A vanadium-on-Ga substitution in InGaZnO4 (P2/m) (Ga and Zn ordered in rows, charge 0, spin 1, about Cs symmetry, nucleus: In with 6 O at 2.15 to 2.21 Å, 3.63 Å from the atom with the most spin, mean of 2 alike) was studied in DFT-HSE06, where its quadrupolar coupling constant CQ of ¹¹⁵In equals 150 MHz, its electric field gradient asymmetry parameter equals 0.81, its spin-up minus spin-down electron count in the atom's Voronoi cell equals 0.002 electrons, its local s-channel spin population (PAW-sphere projection) equals 0.002 electrons and its integrated p spin density inside the atomic PAW sphere equals 0.001 electrons.